First-principles data

TiSi2O6 with an amorphous structure, one Cl2 molecule
functional: transition-state theory on PBE0-D3(BJ) on r2SCAN+rVV10 geometries
remark: not checked against measurements; a learned potential made the glass; may hold only below about 10^3 Pa; for the intact gas, which may also react with the glass; uncertain by an order of magnitude or more; a real film may be far more permeable; in some cells counted from a lower form of the glass, or a lower path may be missing
log10 of the permeability coefficient in mol/(m·s·Pa) at infinite dilution and 25 °C, median over 5 simulation cells: -49.3

LaAlO3 with an amorphous structure, one Kr atom, at the limiting aperture of a single model cell, centered 1.93 Å from the closest atom of the undeformed glass, with a nearest contact of 2.66 Å from diffusant Kr to network O
functional: transition-state theory on r2SCAN+rVV10
remark: not checked against measurements; a learned potential made the glass; bonds of the glass change; uncertain by an order of magnitude or more; a real film may be far more permeable
log10 of that cell's dilute-gas permeability in mol/(m s Pa) at 25 °C: -68.6
log10 of that cell's dilute-gas permeability in mol/(m s Pa) at 200 °C: -48.6
log10 of that cell's dilute-gas permeability in mol/(m s Pa) at 400 °C: -38.5